Task: estimate the r2SCAN result for ScVPt6 [P4/mmm].
Answer: abs(CQ) for V 3.85 MHz and highest nuclear quadrupole resonance frequency of vanadium 0.826 MHz

Q: What does r²SCAN with spin–orbit coupling give for C14H18ClN3O4 [P-1]?
A: The valence-band spin splitting Δv is 0.00 meV, the valence-band spin-splitting strength αv is 0.00 eV Å, the spin-orbit-induced spin splitting in the conduction band is 0.00 meV and the spin-splitting coefficient αCB is 0.00 eV Å.

Q: What does r2SCAN give for Ra3Ir(CN)3 [P63/m]?
A: The calculated energy band gap is 0.66 eV.

Q: What does r²SCAN+rVV10 give for Cs3LuAs2 [Ibam]?
A: The c-axis hole effective mass is 0.49 m_0, the a-axis hole mass mh,a is 0.54 m_0 and the hole eff. mass (b direction) is 5.8 m_0.

Task: estimate the r2SCAN result for IrGe4 [Ccce].
Answer: average Bader volume of Ir 20.0 Å³ and average Bader volume of Ge 16.6 Å³

Task: estimate the r²SCAN+U result for Na3V(CO3)(PO4) [P21/m].
Answer: effective mass of electrons along the crystallographic a axis 0.58 m_0, electron m* (∥ b) 0.64 m_0 and electron effective mass along c 0.69 m_0

Task: estimate the r²SCAN+rVV10 result for Ni3PdTe8 [C2/m].
Answer: average net Bader charge per Ni atom 0.08 e, average net Bader charge per Pd atom -0.19 e and average net Bader charge per Te atom -0.01 e

Task: estimate the r2SCAN result for Mn5Fe [C2/m].
Answer: electronic density of states at the Fermi level N(EF) 0.65 per eV per atom

Q: What does r2SCAN give for strontium gallium tantalate [I4/m]?
A: The mn* parallel to the (001) plane is 2.0 m_0 and the electron effective mass along c is 1.1 m_0.

Q: What does r2SCAN give for NaLiCeS3 [P21/m]?
A: The average net Bader charge per Na atom is 0.86 e, the average net Bader charge per Li atom is 0.91 e, the average net Bader charge per Ce atom is 1.95 e and the average net Bader charge per S atom is -1.24 e.

Q: What does r²SCAN+rVV10 give for AgInCl5 [C2/c]?
A: The in-plane electron mass is 16 m_0, the electron DOS mass mde is 8.5 m_0, the effective DOS Nc (T = 300 K) is 6.2e+20 per cm³, the energy distance to the next-lowest conduction band with the same spin orientation is 2.81 eV, the hole mass is 12 m_0 and the mh* (∥ layers) is 22 m_0.

Task: estimate the r2SCAN result for Sr2PdCuAl4 [Amm2].
Answer: G 36.9 GPa, modulus of elasticity 90.5 GPa, transverse contraction ratio 0.23, ρ 4.26 g/cm³, modulus of hydrostatic compression 53.5 GPa and A^U 0.57

Q: What does r2SCAN give for KCuHfSe2S [Cmcm]?
A: The ΔHf is -1.36 eV atom⁻¹.

Q: What does r2SCAN give for FrNaHgF6 [P312]?
A: The F-site Vzz is 20.3 ×10²¹ V/m² and the ηQ(F) is 0.06.

Q: What does r2SCAN give for Ba2Mg12Si7 [P-6]?
A: The distance to the convex hull is 4 meV atom⁻¹, the atomisation energy per atom is 3.01 eV atom⁻¹ and the ρ is 2.76 g/cm³.

Q: What does r2SCAN give for Co2Pt [Immm]?
A: The N(EF) with SOC is 0.99 per eV per atom and the atomization energy per atom with SOC is 4.85 eV atom⁻¹.